Calculations on MoCeF₆ (space group P312, #149) with r²SCAN+U yield a n(Ce 5d) per atom summed over filled states of 0.9, a DOS-weighted average of E − E_VBM over occupied Ce 5d states of -6.20 eV, a n(Ce 4f) per atom summed over filled states of 1.2, a DOS-weighted average of E − E_VBM over occupied Ce 4f states of -0.31 eV, a n(Mo 4d) per atom summed over filled states of 3.8 and a DOS-weighted average of E − E_VBM over occupied Mo 4d states of -3.68 eV.
With r²SCAN+U+rVV10, we obtain for Mo₂SbO₈ (space group C2/m, #12) a n(Mo 4d) per atom summed over filled states of 3.4, a DOS-weighted average of E − E_VBM over occupied Mo 4d states of -6.10 eV, a n(Sb 5s) per atom summed over filled states of 0.6, a DOS-weighted average of E − E_VBM over occupied Sb 5s states of -10.69 eV, a n(Sb 5p) per atom summed over filled states of 1.0 and a DOS-weighted average of E − E_VBM over occupied Sb 5p states of -7.55 eV.
Calculations on NpLuON (space group Pmma, #51) with r²SCAN yield a n(Np 5f) per atom summed over filled states of 4.1, a normalized first moment of the occupied Np 5f projected density of states about E_F of -0.71 eV, a n(O 2p) per atom summed over filled states of 4.8, a normalized first moment of the occupied O 2p projected density of states about E_F of -5.89 eV, a n(N 2p) per atom summed over filled states of 4.0 and a normalized first moment of the occupied N 2p projected density of states about E_F of -3.75 eV.
With r²SCAN+rVV10, we obtain for C₁₃H₉N₄S₃ (space group P-1, #2) a n(H 1s) per atom summed over filled states of 0.7.
With r²SCAN, we obtain for FeAl2Si2 (space group C2/m) a n(Fe 3d) per atom summed over filled states of 7.3, a normalized first moment of the occupied Fe 3d projected density of states about E_F of -1.92 eV, a n(Al 3p) per atom summed over filled states of 2.0, a normalized first moment of the occupied Al 3p projected density of states about E_F of -5.02 eV, a n(Si 3p) per atom summed over filled states of 2.9 and a normalized first moment of the occupied Si 3p projected density of states about E_F of -4.56 eV.
Calculations on Hg3PaS2Cl6 (space group C2/m) with r²SCAN+rVV10 yield a n(Pa 5f) per atom summed over filled states of 1.8 and a normalized first moment of the occupied Pa 5f projected density of states about E_F of -1.72 eV.
Calculations on SnAuCe (space group P6₃/mmc, #194) with r²SCAN yield a n(Sn 5s) per atom summed over filled states of 1.4, a normalized first moment of the occupied Sn 5s projected density of states about E_F of -7.80 eV, a n(Sn 5p) per atom summed over filled states of 3.1 and a normalized first moment of the occupied Sn 5p projected density of states about E_F of -2.48 eV.
With r²SCAN, we obtain for Pd₃Ni (space group Pmm2, #25) a n(Ni 3d) per atom summed over filled states of 8.6, a normalized first moment of the occupied Ni 3d projected density of states about E_F of -2.20 eV, a n(Pd 4d) per atom summed over filled states of 9.3 and a normalized first moment of the occupied Pd 4d projected density of states about E_F of -2.74 eV.
With r²SCAN, we obtain for Cu₂CeLaO₂Te₂ (space group Pm, #6) a n(Ce 4f) per atom summed over filled states of 1.2, a DOS-weighted average of E − E_VBM over occupied Ce 4f states of -0.47 eV, a n(Cu 3d) per atom summed over filled states of 9.8, a DOS-weighted average of E − E_VBM over occupied Cu 3d states of -2.96 eV, a n(O 2p) per atom summed over filled states of 4.7 and a DOS-weighted average of E − E_VBM over occupied O 2p states of -4.63 eV.
With r²SCAN+rVV10, we obtain for Ag₂BaAsS₄ (space group I222, #23) a n(Ag 4d) per atom summed over filled states of 9.8, a DOS-weighted average of E − E_VBM over occupied Ag 4d states of -4.28 eV, a n(Ba 5p) per atom summed over filled states of 6.0, a DOS-weighted average of E − E_VBM over occupied Ba 5p states of -13.39 eV, a n(As 4s) per atom summed over filled states of 1.7 and a DOS-weighted average of E − E_VBM over occupied As 4s states of -12.00 eV.
With r²SCAN, we obtain for FeCoPt6 (space group P4/mmm) a n(Fe 3d) per atom summed over filled states of 6.4, a normalized first moment of the occupied Fe 3d projected density of states about E_F of -4.06 eV, a n(Co 3d) per atom summed over filled states of 7.5, a normalized first moment of the occupied Co 3d projected density of states about E_F of -2.84 eV, a n(Pt 5d) per atom summed over filled states of 9.0 and a normalized first moment of the occupied Pt 5d projected density of states about E_F of -3.63 eV.
With r²SCAN+rVV10, we obtain for TbBr (space group R-3m, #166) a n(Tb 5d) per atom summed over filled states of 2.0, a DOS-weighted average of E − E_VBM over occupied Tb 5d states of -1.92 eV, a n(Br 4p) per atom summed over filled states of 5.3 and a DOS-weighted average of E − E_VBM over occupied Br 4p states of -4.55 eV.
Calculations on FePtSe4 (space group C2/m) with r²SCAN+rVV10 yield a n(Fe 3d) per atom summed over filled states of 6.5, a normalized first moment of the occupied Fe 3d projected density of states about E_F of -2.79 eV, a n(Pt 5d) per atom summed over filled states of 8.4, a normalized first moment of the occupied Pt 5d projected density of states about E_F of -4.25 eV, a n(Se 4p) per atom summed over filled states of 4.3 and a normalized first moment of the occupied Se 4p projected density of states about E_F of -3.58 eV.
Calculations on HfCe₃O₇ (space group Cmcm, #63) with r²SCAN+U yield a n(Ce 4f) per atom summed over filled states of 1.0.
Calculations on CaCs₄F₅ (space group I4/m, #87) with r²SCAN yield a n(Cs 5p) per atom summed over filled states of 5.9, a DOS-weighted average of E − E_VBM over occupied Cs 5p states of -10.81 eV, a n(F 2p) per atom summed over filled states of 5.8 and a DOS-weighted average of E − E_VBM over occupied F 2p states of -6.31 eV.
With r²SCAN, we obtain for PtLa₂Ba (space group R3m, #160) a n(Ba 5p) per atom summed over filled states of 6.0, a normalized first moment of the occupied Ba 5p projected density of states about E_F of -14.53 eV, a n(La 5d) per atom summed over filled states of 2.1, a normalized first moment of the occupied La 5d projected density of states about E_F of -1.96 eV, a n(La 4f) per atom summed over filled states of 0.1 and a normalized first moment of the occupied La 4f projected density of states about E_F of -2.52 eV.
Calculations on RuMnCrGe (space group I-4m2, #119) with r²SCAN yield a n(Cr 3d) per atom summed over filled states of 5.0, a normalized first moment of the occupied Cr 3d projected density of states about E_F of -2.12 eV, a n(Mn 3d) per atom summed over filled states of 5.6, a normalized first moment of the occupied Mn 3d projected density of states about E_F of -2.96 eV, a n(Ru 4d) per atom summed over filled states of 7.5 and a normalized first moment of the occupied Ru 4d projected density of states about E_F of -2.59 eV.
With r²SCAN+rVV10, we obtain for Ba3Sr2Bi3 (space group P63/mcm) a n(Ba 5p) per atom summed over filled states of 6.0, a DOS-weighted average of E − E_VBM over occupied Ba 5p states of -14.20 eV, a n(Bi 6s) per atom summed over filled states of 1.8, a DOS-weighted average of E − E_VBM over occupied Bi 6s states of -10.32 eV, a n(Bi 6p) per atom summed over filled states of 4.9 and a DOS-weighted average of E − E_VBM over occupied Bi 6p states of -1.84 eV.
With r²SCAN, we obtain for CePu2H8 (space group Immm) a n(Ce 5d) per atom summed over filled states of 1.8, a normalized first moment of the occupied Ce 5d projected density of states about E_F of -4.57 eV, a n(Ce 4f) per atom summed over filled states of 1.2, a normalized first moment of the occupied Ce 4f projected density of states about E_F of -0.65 eV, a n(Pu 6d) per atom summed over filled states of 2.0 and a normalized first moment of the occupied Pu 6d projected density of states about E_F of -4.74 eV.
Calculations on Cd₂CeLaAs₂O₂ (space group P4mm, #99) with r²SCAN yield a n(La 5d) per atom summed over filled states of 1.3, a DOS-weighted average of E − E_VBM over occupied La 5d states of -4.63 eV, a n(La 4f) per atom summed over filled states of 0.2, a DOS-weighted average of E − E_VBM over occupied La 4f states of -3.71 eV, a n(Ce 5d) per atom summed over filled states of 1.3 and a DOS-weighted average of E − E_VBM over occupied Ce 5d states of -4.64 eV.
Calculations on Pu₂N₂Se (space group P-3m1, #164) with r²SCAN yield a n(Pu 6d) per atom summed over filled states of 1.7, a DOS-weighted average of E − E_VBM over occupied Pu 6d states of -3.30 eV, a n(Pu 5f) per atom summed over filled states of 5.0, a DOS-weighted average of E − E_VBM over occupied Pu 5f states of -1.52 eV, a n(N 2p) per atom summed over filled states of 3.7 and a DOS-weighted average of E − E_VBM over occupied N 2p states of -3.00 eV.
Calculations on Re₂Eu₅O₁₂ (space group C2/m, #12) with r²SCAN yield a n(Eu 5d) per atom summed over filled states of 1.1, a normalized first moment of the occupied Eu 5d projected density of states about E_F of -3.98 eV, a n(Eu 4f) per atom summed over filled states of 6.4, a normalized first moment of the occupied Eu 4f projected density of states about E_F of -0.93 eV, a n(Re 5d) per atom summed over filled states of 4.3 and a normalized first moment of the occupied Re 5d projected density of states about E_F of -5.91 eV.
Calculations on Np₂AgLi₃Se₆ (space group C2/m, #12) with r²SCAN yield a n(Ag 4d) per atom summed over filled states of 9.9, a DOS-weighted average of E − E_VBM over occupied Ag 4d states of -3.13 eV, a n(Np 6d) per atom summed over filled states of 2.3, a n(Np 5f) per atom summed over filled states of 4.0, a DOS-weighted average of E − E_VBM over occupied Np 5f states of -1.04 eV and a n(Se 4p) per atom summed over filled states of 4.7.
Calculations on InCs₆S₄ (space group P6₃mc, #186) with r²SCAN+rVV10 yield a n(Cs 5p) per atom summed over filled states of 5.9, a DOS-weighted average of E − E_VBM over occupied Cs 5p states of -10.79 eV, a n(In 5s) per atom summed over filled states of 1.0, a DOS-weighted average of E − E_VBM over occupied In 5s states of -8.08 eV, a n(In 5p) per atom summed over filled states of 1.7 and a n(S 3p) per atom summed over filled states of 5.2.